Computed values

crystal	case	functional	remark	Rice-Wang change in work of separation per solute atom, solute at its most stable site on either fracture surface (negative if embrittling) [eV]	change in work of separation per unit area (solute at its most stable site on either fracture surface) [J/m²]	solute segregation energy to the free surface of NiAl, substitutional bulk reference, most favourable site on either fracture surface (negative favours segregation) [eV]
Zn-for-Al substitution at the Σ5 (310)[001] symmetric tilt grain boundary in NiAl of CsCl type	one solute per 0.78 nm² of boundary area	r²SCAN	not checked against measurements; the host has moments that may be an artifact	-0.16	-0.03	-0.48